Crystal	Case	Method	Remark	Sole stable charge state within the Si0.75Ge0.25 band gap [e]
Ge on Si's site near the interface of SiO2 on Si0.75Ge0.25(001) strained to Si	layer: amorphous SiO2, distance from interface 1: 1.2 Å, bonded atoms: 4 O	TASK	one site in one model; shallow levels aren't counted	0.00